Computed values

(111)-oriented SrF₂ surface, reaction Sr* + 2 F* + 2 SiBr4(g) → Sr vacancy + SrBr2(g) + 2 SiFBr3(g) at a top Sr atom (originally bonded to 7 F), 1.29 nm² surface cell by RPBE//r2SCAN+rVV10 (remark: r2SCAN+rVV10 missed its lab check on which materials etch) => overall reaction energy per removed atom 3.50 eV